r²SCAN predicts that a Zn atom (bonded to 4 O; to 3 O without the defect; 3.80 Å from the defect) at an O vacancy holding two H (charge 0; as two H on metals; the missing O was bonded to 1 In, 1 Ga and 1 Zn; nearest metals Ga at 1.7 Å, Zn at 1.8 Å, In at 2.7 Å, Zn at 2.8 Å and In at 3.5 Å) in amorphous InGaZnO4 of low density (5.24 g/cm³) (remark: such values missed their lab check; a learned potential made the glass) has a zinc-67 quadrupolar coupling C_Q of 24.3 MHz and an EFG tensor asymmetry of 0.37.